With r2SCAN+rVV10, we obtain for Ge47Te23S30 glass (at.%) (remark: a learned potential made the glass; its conductivities tend to be high) a Cahill-Pohl minimum thermal conductivity at 300 K of 0.37 W/m-K, a high-temperature amorphous limit of thermal conductivity (Cahill–Pohl) of 0.38 W/m-K, a compressional wave velocity of 2.88 km s⁻¹ and a transverse sound velocity v_t of 1.63 km s⁻¹.

Calculations on In2O3-Ga2O3-ZnO glass (molar ratio 31.5:26:42.5) with r2SCAN+rVV10 (remark: a learned potential made the glass) yield a mean Born effective charge (BEC) on gallium atoms of 2.94 e, a mean Born effective charge (BEC) on indium atoms of 3.19 e, a mean Born effective charge (BEC) on oxygen atoms of -2.07 e and a mean Born effective charge (BEC) on zinc atoms of 2.14 e.